Ta2Se3Te in P-6m2, neutral Se vacancy (site 2 of 3), 36-atom cell, from the pure elements by r2SCAN+D3(BJ) → formation energy 2.6 eV
TiSn<sub>2</sub>PtSe<sub>8</sub> in P3m1, no. 156, neutral O interstitial defect, 36-atom cell, from the pure elements by LDA (remark: doubtful: it includes the strain energy of another functional's geometry) → formation energy -0.8 eV
Pd<sub>6</sub>AuSb<sub>2</sub> in C2/m, no. 12, neutral Pd vacancy (next to 1 Au, 8 Pd and 3 Sb), 36-atom cell, from the pure elements by PET-OMat-S (machine-learned potential) → formation energy 0.8 eV
Ti<sub>10</sub>VSb<sub>5</sub> in C2, no. 5, neutral Sb vacancy (next to 10 Ti), 32-atom cell, from the pure elements by HSE06 (remark: doubtful: it includes the strain energy of another functional's geometry) → formation energy 4.2 eV
primitive-mixed CuAu Cu<sub>2</sub>ZnSnS<sub>4</sub>, neutral Cu vacancy, 32-atom cell, from the pure elements by mBEEF (remark: doubtful: it includes the strain energy of another functional's geometry) → formation energy 0.7 eV
CdZn7SeTe7 in Pm, neutral Zn interstitial, 32-atom cell, from the pure elements by r2SCAN → formation energy 2.1 eV
TaNb7P8 in Amm2, neutral Nb vacancy (site 4 of 5), 32-atom cell, from the pure elements by SCAN+rVV10 (remark: doubtful: it includes the strain energy of another functional's geometry) → formation energy 4.8 eV
ZrPd12Bi3 in P4/mmm, neutral Pd vacancy (site 3 of 5), 32-atom cell, from the pure elements by PBEsol → formation energy 0.9 eV
KNaTeBr<sub>6</sub> in P312, no. 149, neutral Br vacancy, 27-atom cell, from the pure elements by r2SCAN → formation energy 1.6 eV
WCo<sub>4</sub>NiSi<sub>9</sub> in R3m, no. 160, neutral Co vacancy (site 1 of 4), 45-atom cell, from the pure elements by HSE06 (remark: doubtful: it includes the strain energy of another functional's geometry) → formation energy 2.3 eV
HfSi<sub>2</sub>O<sub>6</sub> in C2/c, no. 15, neutral O vacancy (site 1 of 3), 36-atom cell, from the pure elements by r2SCAN+rVV10 → formation energy 6.7 eV
Sr<sub>2</sub>CuNi<sub>3</sub>Sb<sub>4</sub> in P-4m2, no. 115, neutral Ni vacancy (5-fold site), 30-atom cell, from the pure elements by PBEsol → formation energy 0.6 eV
Mg<sub>2</sub>Cd<sub>4</sub>SeTe<sub>5</sub> in Pmm2, no. 25, neutral Cd vacancy (site 3 of 4), 24-atom cell, from the pure elements by r2SCAN → formation energy 3.4 eV
NaBeP in P63/mmc, neutral P-on-Be antisite, 54-atom cell, from the pure elements by PBEsol (remark: doubtful) → formation energy 1.8 eV
Hf<sub>2</sub>ZrInC in P4/mmm, no. 123, neutral Hf vacancy, 30-atom cell, from the pure elements by HSE06 (remark: doubtful: it includes the strain energy of another functional's geometry) → formation energy 1.8 eV
BaPt<sub>2</sub>As<sub>2</sub> in I4/mmm, no. 139, neutral Ba vacancy, 30-atom cell, from the pure elements by PBEsol → formation energy 4.2 eV
VAu in P4/nmm, no. 129, neutral O interstitial defect, 32-atom cell, from the pure elements by PBEsol → formation energy 1.8 eV
Sc<sub>3</sub>Pt<sub>4</sub>In in R-3m, no. 166, neutral Sc on the In site, 32-atom cell, from the pure elements by PBEsol → formation energy -1.1 eV
Nb3C2 in R-3c, neutral Nb interstitial, 40-atom cell, C-rich by HSE06 (remark: doubtful: it includes the strain energy of another functional's geometry) → formation energy 7.1 eV
CaNi<sub>2</sub>SiAs in I4mm, no. 107, neutral As interstitial, 25-atom cell, from the pure elements by r2SCAN → formation energy 3.5 eV
Pd6Au2Ag in C2/m, neutral Au vacancy, 36-atom cell, from the pure elements by optB88-vdW (remark: doubtful: it includes the strain energy of another functional's geometry) → formation energy 1.3 eV
SrCaGa4 in F-43m, neutral Sr vacancy, 48-atom cell, from the pure elements by PBEsol → formation energy 1.7 eV
Ge5Te6 in C2/m, neutral H interstitial, 33-atom cell, Ge-rich by rVV10 → formation energy 0.5 eV
Au<sub>3</sub>In in Pm-3m, no. 221, neutral Au vacancy, 32-atom cell, Au-rich by HSE06 (remark: doubtful: it includes the strain energy of another functional's geometry) → formation energy 0.2 eV
NaCr5Se8 in C2/m, neutral Se vacancy (site 4 of 4), 28-atom cell, from the pure elements by HSE06 (remark: doubtful: it includes the strain energy of another functional's geometry) → formation energy 1.7 eV
La2RuZn3 in R-3m, neutral Zn-on-La antisite, 24-atom cell, from the pure elements by LDA (remark: doubtful: it includes the strain energy of another functional's geometry) → formation energy 1.0 eV
BaAu<sub>2</sub>SiSe<sub>4</sub> in I222, no. 23, neutral Ba vacancy, 32-atom cell, from the pure elements by SevenNet-0 (machine-learned potential) → formation energy 4.3 eV
Sr<sub>2</sub>In in I4/mmm, no. 139, neutral In vacancy, 27-atom cell, In-rich by AM05 (remark: doubtful: it includes the strain energy of another functional's geometry) → formation energy 1.8 eV
NaLiY<sub>2</sub>F<sub>8</sub> in Cmcm, no. 63, neutral Li interstitial, 24-atom cell, from the pure elements by AM05 (remark: doubtful: it includes the strain energy of another functional's geometry) → formation energy 1.5 eV
Ti<sub>2</sub>RhNiSb<sub>2</sub> in R3m, no. 160, neutral Ni vacancy, 24-atom cell, from the pure elements by optB88-vdW (remark: doubtful: it includes the strain energy of another functional's geometry) → formation energy 0.8 eV
CsSrSbBr<sub>6</sub> in P312, no. 149, neutral Br vacancy, 27-atom cell, from the pure elements by r2SCAN → formation energy 2.6 eV
LaPd<sub>2</sub>Al<sub>2</sub> in P4/nmm, no. 129, neutral La on the Al site (4-fold site), 30-atom cell, from the pure elements by r2SCAN+D3(BJ)-ATM (remark: doubtful: it includes the strain energy of another functional's geometry) → formation energy 1.2 eV